Computed values

- GaN, substitutional Cd impurity at the Ga site adjacent to a substitutional C impurity at the N site (CdGa–CN): HSE (remark: C_N–Cd_Ga(+4) may not be converged) transition level above valence band (+4/+2) 0.84 eV, transition level below conduction band (+4/+2) 2.36 eV
- hexagonal La2O3 (space group P-3m1), substitutional N impurity at the O site adjacent to a substitutional Hf impurity at the La site (NO–HfLa): HSE (remark: Hf_La–N_O(+5) may not be converged) transition level above valence band (+5/+3) 1.59 eV, transition level below conduction band (+5/+3) 3.72 eV
- NbAu3Te4 (space group P-43m), Te interstitial (Te_i): r2SCAN+rVV10 with HSE06 band edges transition level above valence band (+2/0) 0.18 eV, transition level below conduction band (+2/0) 1.40 eV, transition level above valence band (0/-1) 0.89 eV, transition level below conduction band (0/-1) 0.69 eV
- NASICON-type NaHf2As3O12, vacant O site (VO), 36f site at (0.01, 0.19, 0.19): r2SCAN with HSE06 band edges (remark: further charges may be stable) transition level above valence band (+2/0) 1.88 eV, transition level below conduction band (+2/0) 4.32 eV
- PbIBr (space group Pnma), substitutional Bi impurity at the Pb site (BiPb): HSE (remark: further charges may be stable) transition level above valence band (+1/-1) 2.38 eV, transition level below conduction band (+1/-1) 0.88 eV, transition level above valence band (-1/-3) 2.68 eV, transition level below conduction band (-1/-3) 0.58 eV
- kiddcreekite WSnCu6S8, H in an interstitial position (H_i): HSE transition level above valence band (+1/-1) 1.23 eV, transition level below conduction band (+1/-1) 0.37 eV
- bixbyite In2O3, substitutional Mg impurity at the In site adjacent to a substitutional C impurity at the O site (MgIn–CO): HSE (remark: C_O–Mg_In(+5) may not be converged; C_O–Mg_In(+3) has rearranged away from the named sites) transition level above valence band (+5/+3) 1.92 eV, transition level below conduction band (+5/+3) 0.68 eV
- xenotime-type HoAsO4, vacant As site (VAs): r2SCAN with HSE06 band edges (remark: 4f levels left out) transition level above valence band (0/-1) 3.42 eV, transition level below conduction band (0/-1) 2.66 eV, transition level above valence band (-1/-2) 3.93 eV, transition level below conduction band (-1/-2) 2.14 eV, transition level above valence band (-4/-5) 4.68 eV, transition level below conduction band (-4/-5) 1.39 eV